V_O + N near the interface of a-Al2O3 on bixbyite In2O3(001), in bixbyite In2O3, 4.7 Å from interface 1 / hybrid DFT (HSE06) (remark: one site in one model; this method missed its lab check) / transition level above valence band of bixbyite In2O3 (+3/+2): 1.36 eV / transition level above valence band of bixbyite In2O3 (+2/0): 1.60 eV / transition level above valence band of bixbyite In2O3 (0/-1): 1.88 eV